{"formula": "reaction Cu(hfac)(vtms)(g) + 7 (CH3)2NNH2(g) → Cu(s) + vtms(g) + 7 CH3NCH2(g) + 3 HCN(g) + 2 CO(g) + 13/2 H2(g) + 2 N2(g) + 6 HF(g)", "case": "hfac: hexafluoroacetylacetonate, vtms: vinyltrimethylsilane, SiC5H12", "xc": "CCSD(T) with measured sublimation enthalpies", "reaction enthalpy at 298 K [eV]": 1.51}
{"formula": "the reaction Ti(N(CH3)2)2Cl2(g) + 3 SiH3Cl(g) → TiSi2(s) + 2 CH3NCH2(g) + SiCl2(g) + 4 H2(g) + 3 HCl(g)", "xc": "ωB97M(2) with measured sublimation enthalpies and rev-vdW-DF2's formation energy of the solid", "remark": "the same calculation in ωB97M-V missed its lab check", "reaction enthalpy at 298 K [eV]": 5.62}
{"formula": "the reaction Mo(acac)3(g) + 15/16 Si2H6(g) → Mo(s) + 15/8 SiH3OC(CH3)(CHC(CH3)(O))(g) + 9/16 CH2CCHCCH(g) + 9/16 CH3CHO(g) + 27/16 HCHO(g)", "case": "acac: acetylacetonate", "xc": "ωB97M(2) with measured sublimation enthalpies", "remark": "the same calculation in ωB97M-V missed its lab check", "reaction enthalpy at 298 K [eV]": 4.00}
{"formula": "the reaction Cu(P(CH3)3)(acac)(g) + [AlCl3]2(g) + 2 H2(g) → CuAl(s) + Al(acac)Cl2(g) + P(CH3)3(g) + 4 HCl(g)", "case": "acac: acetylacetonate", "xc": "CCSD(T) with measured sublimation enthalpies and rev-vdW-DF2's formation energy of the solid", "reaction enthalpy at 298 K [eV]": 2.70}
{"formula": "reaction TaH3Cp2(g) + 2 SiH4(g) → TaSi2(s) + 5 C2H2(g) + 11/2 H2(g)", "xc": "CCSD(T) with measured sublimation enthalpies and rev-vdW-DF2's formation energy of the solid", "reaction enthalpy at 298 K [eV]": 8.34}
{"formula": "reaction 1/2 [ScBr3]2(g) + 4 SiCl4(g) + 7/2 H2(g) → ScSi(s) + 3 SiBrCl3(g) + 7 HCl(g)", "xc": "ωB97M(2) with measured sublimation enthalpies and rev-vdW-DF2's formation energy of the solid", "remark": "the same calculation in ωB97M-V missed its lab check", "reaction enthalpy at 298 K [eV]": 6.63}
{"formula": "5 Ti(C6H6)2 (g) + 12 SiHCl3 (g) → Ti5Si3 (s) + 10 C6H6 (g) + 9 SiCl4 (g) + 6 H2 (g)", "xc": "ωB97M-V with measured sublimation enthalpies and rev-vdW-DF2's formation energy of the solid", "remark": "this method missed its lab check", "reaction enthalpy at 298 K [eV]": -10.35}
{"formula": "reaction 1/2 [Cu(iPr-amd)]2(g) + 7/2 [AlH(CH3)2]2(g) → CuAl2(s) + Al(iPr-amd)(CH3)2(g) + 4 Al(CH3)3(g) + 7/2 H2(g)", "case": "iPr-amd: N,N'-diisopropylacetamidinate", "xc": "ωB97M-V with measured sublimation enthalpies and rev-vdW-DF2's formation energy of the solid", "remark": "this method missed its lab check", "reaction enthalpy at 298 K [eV]": -0.37}
{"formula": "reaction Ru(cymene)(chd)(g) + 5/2 (CH3)3CNH2(g) → Ru(s) + 47/4 C2H4(g) + 5/2 HCN(g)", "case": "chd: 1,3-cyclohexadiene, cymene: p-cymene", "xc": "CCSD(T) with measured sublimation enthalpies", "reaction enthalpy at 298 K [eV]": 11.61}
{"formula": "reaction Rh(EtCp)(cod)(g) + 9/2 CH3OH(g) → Rh(s) + 15/2 C2H4(g) + 9/2 HCHO(g)", "case": "cod: 1,5-cyclooctadiene", "xc": "CCSD(T) with measured sublimation enthalpies", "reaction enthalpy at 298 K [eV]": 6.86}
{"formula": "reaction 5 MoH2Cp2(g) + 3 SiCl4(g) + 11 H2(g) → Mo5Si3(s) + 5 CpH(g) + 15/2 C2H4(g) + 5 C2H2(g) + 12 HCl(g)", "xc": "ωB97M(2) with measured sublimation enthalpies and rev-vdW-DF2's formation energy of the solid", "remark": "the same calculation in ωB97M-V missed its lab check", "reaction enthalpy at 298 K [eV]": 16.41}
{"formula": "reaction Sc(Me-amd)Cp2(g) + 4 Al(CH3)3(g) → Al3Sc(s) + AlCp(g) + 19/2 C2H4(g) + 2 HCN(g) + 5 H2(g)", "case": "Me-amd: N,N'-dimethylacetamidinate", "xc": "CCSD(T) with measured sublimation enthalpies and rev-vdW-DF2's formation energy of the solid", "reaction enthalpy at 298 K [eV]": 12.03}
{"formula": "reaction 4 Zn(C2H5)2(g) + WOF4(g) → W(s) + 4 Zn(C2H5)F(g) + 7/2 C2H4(g) + CO(g) + 3 H2(g)", "xc": "ωB97M(2) with measured sublimation enthalpies", "remark": "the same calculation in ωB97M-V missed its lab check", "reaction enthalpy at 298 K [eV]": 4.19}
{"formula": "the reaction 2 Ni(acac)2(g) + 7/2 [AlCl3]2(g) + 13/2 H2(g) → Ni2Al3(s) + 4 Al(acac)Cl2(g) + 13 HCl(g)", "case": "acac: acetylacetonate", "xc": "ωB97M-V with measured sublimation enthalpies and rev-vdW-DF2's formation energy of the solid", "remark": "this method missed its lab check", "reaction enthalpy at 298 K [eV]": 4.32}
{"formula": "reaction Pt(MeCp)(CH3)3(g) + CH3CH(CH3)OH(g) → Pt(s) + cyclo[C(CH2)CHCHCHCH](g) + CH3C(CH3)O(g) + 3 CH4(g)", "xc": "CCSD(T) with measured sublimation enthalpies", "reaction enthalpy at 298 K [eV]": -1.43}
{"formula": "reaction Ni(acac)2(g) → Ni(s) + 5/2 C2H4(g) + 4 CO(g) + CH4(g)", "case": "acac: acetylacetonate", "xc": "CCSD(T) with measured sublimation enthalpies", "reaction enthalpy at 298 K [eV]": 3.63}
{"formula": "reaction Ni(CH2CHCH2)2(g) + 3 [Al(CH3)2Cl]2(g) → NiAl(s) + 2 Al(CH2CHCH2)(CH3)2(g) + 3 Al(CH3)Cl2(g) + 5 CH3(g)", "xc": "CCSD(T) with measured sublimation enthalpies and rev-vdW-DF2's formation energy of the solid", "reaction enthalpy at 298 K [eV]": 11.14}
{"formula": "reaction Co(acac)3(g) + 2 SiH4(g) → CoSi2(s) + 9/2 C2H2(g) + 6 CO(g) + 10 H2(g)", "case": "acac: acetylacetonate", "xc": "ωB97M(2) with measured sublimation enthalpies and rev-vdW-DF2's formation energy of the solid", "remark": "the same calculation in ωB97M-V missed its lab check", "reaction enthalpy at 298 K [eV]": 15.12}
{"formula": "overall reaction MoI4(g) + 4 SiH3N(CH3)2(g) = MoSi2(s) + 4 CH3NCH2(g) + 2 SiI2(g) + 8 H2(g)", "xc": "ωB97M-V with measured sublimation enthalpies and rev-vdW-DF2's formation energy of the solid", "remark": "this method missed its lab check", "reaction enthalpy at 298 K [eV]": 3.93}
{"formula": "the reaction Ti(C6H6)2(g) + SiCl4(g) + 2 H2(g) → TiSi(s) + 2 C6H6(g) + 4 HCl(g)", "xc": "CCSD(T) with measured sublimation enthalpies and rev-vdW-DF2's formation energy of the solid", "reaction enthalpy at 298 K [eV]": 1.51}
{"formula": "reaction Ni(acac)2(g) + 2 SiH4(g) → NiSi2(s) + 2 CH2CCHCCH(g) + 3 H2(g) + 4 H2O(g)", "case": "acac: acetylacetonate", "xc": "CCSD(T) with measured sublimation enthalpies and rev-vdW-DF2's formation energy of the solid", "reaction enthalpy at 298 K [eV]": 5.17}